| Compound | Case | Theory | Remark | Zn 2p3/2 BE (vs. E_vac of the adsorbate-free surface, one-point calibration to experiment) [eV] |
|---|---|---|---|---|
| hydroxylated (0001) surface of wurtzite ZnO with 5.6 bridging OH groups per nm² | surface Zn atom (bonded to 3 O, and to N of the adsorbate; 1.1 Å below the adsorbate-free surface's top heavy atom; one of 2 alike) beside the adsorbed product of the step O-H* + ZrCp(NMe2)3 → O-Zr(C5H5)(NMe2)2* + HNMe2, coverage 0.92 per nm² | r2SCAN ΔSCF on r2SCAN+rVV10 geometries | its lab check passed, but had no case like this; the slab has an unscreened polarization field; the slab's own field lowers the top's lines by roughly 0.2 eV against the substrate's; its calibration, in a metal, may not carry over; the product may have lower forms | 1024.11 |